formula & space group & case & theory & result \\
\hline
B33 NiZr & Cmcm & pressurized to 15 GPa & PBEsol & longest Ni–neighbour distance in the first coordination sphere 2.660 Å; volume change -8.148 % \\
ordered Ge0.75Si0.25O2 & Immm & - & PBE0@PBE & calculated minimum direct band gap 4.502 eV \\